Simulation summary

At the HSE06 ΔSCF on r2SCAN+rVV10 geometries level, a surface Si atom (bonded to 3 N, and to F of the adsorbate; 0.2 Å below the adsorbate-free surface's top heavy atom; Si-N 1.68 to 1.77 Å, Si-adsorbate F 1.57 Å; one of 3 alike) beside reacted octafluorocyclobutane (split into C4F5 (on N and Si) and 3 × F (on Si)) on β-Si$_{3}$N$_{4}$ (0001) surface without adsorbates (adsorption density 0.67 nm⁻²) (remark: its lab check passed, but had no case like this; the surface is metastable, as it has a lower form; other products may be lower) shows a BE(Si 2p3/2) relative to E$_{vac}$ of the surface prior to adsorption (single-line experimental calibration) of 107.29 eV and a Si 2p3/2 binding energy shift relative to the substrate peak of 0.48 eV.

At the B3LYP-D4/C-PCM level, the aqueous cleavage of the Si-N bond of Si(NHSiH3)2F-NHSiH3 (a cluster model of silicon nitride) by water (helped by H3PO4) (3 further explicit waters, etchant at 1 mol/L, associative path) (remark: this method missed its lab check; ωB97M-V's Si-N barriers are far below those from measured etch rates) shows a Gibbs energy change at 25 °C on going from the structure at the foot of the ωB97M-V barrier to the one at its top of 44.4 kJ mol⁻¹.